According to r2SCAN, Sc₄N₃ [#65] (ISPIN = 1) has a ΔH_f of -1.85 eV per atom. According to r2SCAN, TiMoC₂ [#166] has a B_0 of 308 GPa. According to r2SCAN+rVV10, SnMoN [#2] has a ΔH_f of -0.31 eV per atom. At the r2SCAN level, HgGaTe2 [R-3m] shows a V/N of 26.6 A^3/atom. At the a test of r2SCAN+rVV10's magnetic order (no splitting calculated) level, Mn₃TeCl₁₀ [#34] shows a mean AM spin splitting at the HSE06 level of 0.000 eV. At the HSE06 level, AlVN₂ [#194] shows a calculated VBM–CBM gap of 1.29 eV. At the r2SCAN+rVV10 level, BaMo₂O₆ [#15] shows a V/N of 12.8 A^3/atom. At the r2SCAN level, Ti₂Mo₃Al₅ [#65] shows a V/N of 15.3 A^3/atom. At the r2SCAN level, L12 NbRh₃ shows a B_0 of 274 GPa. At the r2SCAN level, a Mn₂CuAl(211) slab [#225] shows an E_vac − E_F of 4.39 eV. According to r2SCAN, CrNb₂N₃ [#189] has a ρ of 7.12 g/cm3, a decomposition energy ΔE_d (compound minus competing phases) of 80 meV atom⁻¹, an E_coh of 6.22 eV per atom and an electronic density of states at the Fermi level N(E_F) of 0.12 per eV per atom. According to r2SCAN, AgAlTi₂O₆ [#148] has a V/N of 11.0 A^3/atom.